{"compound": "Ba-Ir-In-Sn compound Ba2Ir2InSn3", "space_group": "Cm, monoclinic", "method": "r2SCAN", "interband ε2 (3 eV)": 11, "interband ε2 (5 eV)": 6.5}
{"compound": "BaIr4Bi12", "space_group": "Im-3", "method": "r2SCAN+rVV10", "interband ε2 (3 eV)": 17, "interband ε2 (5 eV)": 7.5}
{"compound": "Ni-Au-In compound Ni2AuIn", "space_group": "I-4m2, tetragonal", "method": "r2SCAN", "interband ε2 (0.5 eV)": 47, "interband ε2 (0.75 eV)": 58, "interband ε2 (1 eV)": 38, "interband ε2 (1.25 eV)": 24, "interband ε2 (1.5 eV)": 19, "interband ε2 (2 eV)": 14}
{"compound": "Sr2Pd3In", "space_group": "P63/mmc", "method": "r2SCAN", "interband ε2 (3 eV)": 11, "interband ε2 (5 eV)": 4.4}
{"compound": "scandium magnesium antimonide Sc6MgSb2", "space_group": "P-62m, hexagonal", "method": "r2SCAN", "interband ε2 (0.5 eV)": 61, "interband ε2 (0.75 eV)": 27, "interband ε2 (1 eV)": 19, "interband ε2 (1.25 eV)": 18, "interband ε2 (1.5 eV)": 21, "interband ε2 (2 eV)": 12}
{"compound": "ThB2C", "space_group": "R-3m, rhombohedral", "method": "r2SCAN", "interband ε2 (0.5 eV)": 12, "interband ε2 (0.75 eV)": 14, "interband ε2 (1 eV)": 14, "interband ε2 (1.25 eV)": 20, "interband ε2 (1.5 eV)": 16, "interband ε2 (2 eV)": 18}
{"compound": "La-Ni-Cu-Ga compound LaNiCuGa5", "space_group": "Imm2, orthorhombic", "method": "r2SCAN", "interband ε2 (0.5 eV)": 58, "interband ε2 (0.75 eV)": 38, "interband ε2 (1 eV)": 31, "interband ε2 (1.25 eV)": 26, "interband ε2 (1.5 eV)": 32, "interband ε2 (2 eV)": 28}
{"compound": "Ca-Al compound Ca2Al3", "space_group": "Fdd2, orthorhombic", "method": "r2SCAN", "interband ε2 (0.5 eV)": 77, "interband ε2 (0.75 eV)": 48, "interband ε2 (1 eV)": 46, "interband ε2 (1.25 eV)": 42, "interband ε2 (1.5 eV)": 31, "interband ε2 (2 eV)": 19}